LaPdPt2 (P4/mmm) / DFT-r2SCAN / Bader partial charge averaged over La sites: 1.55 e / Bader partial charge averaged over Pd sites: -0.27 e / Bader partial charge averaged over Pt sites: -0.64 e
Sc5MgPd4 (P4/mmm) / DFT-r2SCAN / Bader partial charge averaged over Sc sites: 1.49 e / Bader partial charge averaged over Mg sites: -0.20 e / Bader partial charge averaged over Pd sites: -1.81 e
orthorhombic PaNp2O6 (protactinium neptunium oxide) (Immm, No. 71) / r²SCAN+U / Bader partial charge averaged over Pa sites: 2.96 e / Bader partial charge averaged over Np sites: 2.41 e / Bader partial charge averaged over O sites: -1.30 e
monoclinic Mg7In2Ga2 intermetallic (C2/m, No. 12) / DFT-r2SCAN / Bader partial charge averaged over Mg sites: 1.23 e / Bader partial charge averaged over In sites: -1.37 e / Bader partial charge averaged over Ga sites: -2.94 e
tetragonal CaTaIr2Al intermetallic (I-4m2, No. 119) / DFT-r2SCAN / Bader partial charge averaged over Ca sites: 1.43 e / Bader partial charge averaged over Ta sites: 1.31 e / Bader partial charge averaged over Ir sites: -2.34 e / Bader partial charge averaged over Al sites: 1.95 e
monoclinic RbNaCdCl4 (rubidium sodium cadmium chloride) (P2_1/m, No. 11) / r²SCAN+rVV10 / Bader partial charge averaged over Rb sites: 0.88 e / Bader partial charge averaged over Na sites: 0.89 e / Bader partial charge averaged over Cd sites: 1.13 e / Bader partial charge averaged over Cl sites: -0.72 e
monoclinic Cu2TiS3 (copper titanium sulfide) (Cc, No. 9) / DFT-r2SCAN / Bader partial charge averaged over Cu sites: 0.59 e / Bader partial charge averaged over Ti sites: 1.76 e / Bader partial charge averaged over S sites: -0.98 e
Nb2V3Si (R-3m) / DFT-r2SCAN / Bader partial charge averaged over Nb sites: 0.50 e / Bader partial charge averaged over V sites: 0.14 e / Bader partial charge averaged over Si sites: -1.41 e
triclinic Pd4Ag7Au intermetallic (P-1, No. 2) / DFT-r2SCAN / Bader partial charge averaged over Pd sites: -0.15 e / Bader partial charge averaged over Ag sites: 0.12 e / Bader partial charge averaged over Au sites: -0.27 e
MoMn2Pd9 (P4/mmm) / DFT-r2SCAN / Bader partial charge averaged over Mo sites: 1.08 e / Bader partial charge averaged over Mn sites: 0.95 e / Bader partial charge averaged over Pd sites: -0.33 e
triclinic ZnIn2SeS3 (P1, No. 1) / r²SCAN+rVV10 / Bader partial charge averaged over Zn sites: 0.91 e / Bader partial charge averaged over In sites: 1.28 e / Bader partial charge averaged over Se sites: -0.75 e / Bader partial charge averaged over S sites: -0.91 e
NaLiCu2Cl4 (I-42m) / DFT-r2SCAN / Bader partial charge averaged over Na sites: 0.88 e / Bader partial charge averaged over Li sites: 0.90 e / Bader partial charge averaged over Cu sites: 0.64 e / Bader partial charge averaged over Cl sites: -0.76 e
orthorhombic SrCu2ZnGa intermetallic (Imm2, No. 44) / DFT-r2SCAN / Bader partial charge averaged over Sr sites: 1.38 e / Bader partial charge averaged over Cu sites: -0.41 e / Bader partial charge averaged over Zn sites: -0.32 e / Bader partial charge averaged over Ga sites: -0.23 e
tetragonal La4YMg5 intermetallic (P4/mmm, No. 123) / DFT-r2SCAN / Bader partial charge averaged over La sites: 0.63 e / Bader partial charge averaged over Y sites: 0.95 e / Bader partial charge averaged over Mg sites: -0.70 e
orthorhombic ZnV3O7 (zinc vanadium oxide) (Pnma, No. 62) / r²SCAN+U / Bader partial charge averaged over Zn sites: 1.44 e / Bader partial charge averaged over V sites: 2.12 e / Bader partial charge averaged over O sites: -1.12 e
rhombohedral Zr2V3W intermetallic (R-3m, No. 166) / DFT-r2SCAN / Bader partial charge averaged over Zr sites: 1.15 e / Bader partial charge averaged over V sites: -0.12 e / Bader partial charge averaged over W sites: -1.93 e
orthorhombic CaLaNi2In4 intermetallic (Amm2, No. 38) / DFT-r2SCAN / Bader partial charge averaged over Ca sites: 1.36 e / Bader partial charge averaged over La sites: 1.36 e / Bader partial charge averaged over Ni sites: -0.79 e / Bader partial charge averaged over In sites: -0.28 e
MgFe2Pt9 (P4/mmm) / DFT-r2SCAN / Bader partial charge averaged over Mg sites: 1.66 e / Bader partial charge averaged over Fe sites: 1.05 e / Bader partial charge averaged over Pt sites: -0.42 e
hexagonal RaHg5 intermetallic (P6/mmm, No. 191) / DFT-r2SCAN / Bader partial charge averaged over Ra sites: 1.39 e / Bader partial charge averaged over Hg sites: -0.28 e
La2Co3 (Fdd2) / DFT-r2SCAN / Bader partial charge averaged over La sites: 1.14 e / Bader partial charge averaged over Co sites: -0.76 e
rhombohedral CaNiGaSi (calcium nickel gallium silicide) (R3m, No. 160) / DFT-r2SCAN / Bader partial charge averaged over Ca sites: 1.38 e / Bader partial charge averaged over Ni sites: -0.80 e / Bader partial charge averaged over Ga sites: -0.25 e / Bader partial charge averaged over Si sites: -0.33 e
Sc3NiAl2 (P4/mmm) / DFT-r2SCAN / Bader partial charge averaged over Sc sites: 1.37 e / Bader partial charge averaged over Ni sites: -1.66 e / Bader partial charge averaged over Al sites: -1.23 e
monoclinic Pd5Cu2Au4 intermetallic (C2/m, No. 12) / DFT-r2SCAN / Bader partial charge averaged over Pd sites: -0.02 e / Bader partial charge averaged over Cu sites: 0.36 e / Bader partial charge averaged over Au sites: -0.15 e
orthorhombic Cs5Au2OI (Immm, No. 71) / r²SCAN+rVV10 / Bader partial charge averaged over Cs sites: 0.77 e / Bader partial charge averaged over Au sites: -0.80 e / Bader partial charge averaged over O sites: -1.45 e / Bader partial charge averaged over I sites: -0.81 e
monoclinic Ag2HgGeTe2S2 (C2, No. 5) / r²SCAN+rVV10 / Bader partial charge averaged over Ag sites: 0.31 e / Bader partial charge averaged over Hg sites: 0.35 e / Bader partial charge averaged over Ge sites: 0.93 e / Bader partial charge averaged over Te sites: -0.20 e / Bader partial charge averaged over S sites: -0.74 e
orthorhombic ScHf3 intermetallic (Pmm2, No. 25) / DFT-r2SCAN / Bader partial charge averaged over Sc sites: 1.21 e / Bader partial charge averaged over Hf sites: -0.40 e
monoclinic Rb2Ag(CO3)2 (C2/m, No. 12) / DFT-r2SCAN / Bader partial charge averaged over Rb sites: 0.89 e / Bader partial charge averaged over Ag sites: 0.98 e / Bader partial charge averaged over C sites: 2.33 e / Bader partial charge averaged over O sites: -1.24 e
tetragonal V4MoSb4 (vanadium molybdenum antimonide) (I4/m, No. 87) / DFT-r2SCAN / Bader partial charge averaged over V sites: 0.84 e / Bader partial charge averaged over Mo sites: -0.26 e / Bader partial charge averaged over Sb sites: -0.77 e
orthorhombic AgAl11O17 (silver aluminum oxide) (Cmcm, No. 63) / DFT-r2SCAN / Bader partial charge averaged over Ag sites: 0.74 e / Bader partial charge averaged over Al sites: 2.58 e / Bader partial charge averaged over O sites: -1.71 e
tetragonal W2MoAl intermetallic (P4_2/mmc, No. 131) / DFT-r2SCAN / Bader partial charge averaged over W sites: -0.67 e / Bader partial charge averaged over Mo sites: -0.20 e / Bader partial charge averaged over Al sites: 1.54 e
hexagonal Hf3Mo2Ga3 intermetallic (P6_3/mcm, No. 193) / DFT-r2SCAN / Bader partial charge averaged over Hf sites: 1.20 e / Bader partial charge averaged over Mo sites: -0.01 e / Bader partial charge averaged over Ga sites: -1.19 e
VFeRuGa (F-43m) / DFT-r2SCAN / Bader partial charge averaged over V sites: 1.11 e / Bader partial charge averaged over Fe sites: -0.27 e / Bader partial charge averaged over Ru sites: -1.04 e / Bader partial charge averaged over Ga sites: 0.20 e